DFT results

Compound	Symmetry	Theory	m*_DOS,e [m0]	Hole DOS mass [m0]
ZnBe2Te3	Cc, no. 9	r2SCAN, without spin-orbit coupling, at 300 K	0.86	1.16